crystal; theory; remark; hopping diffusion barrier E_hop along the lowest-barrier direction [eV]; adatom migration barrier for hopping in the second most favourable direction [eV]
magnesium adatom on ruthenium (10-10); DFT (PBEsol); the same calculation in r2SCAN+rVV10 missed its lab check on barriers; 0.119; 0.767